First-principles data

Task: estimate the DFT (LDA) result for a single NbOI₂-type layer of NbOClI placed with Cl at the top and I at the bottom (without the polar distortion, lattice held at that of the polar form) (remark: not checked against measurements; it has no polar well).
Answer: ΔE relative to the polar phase -0.01 meV per 8-atom cell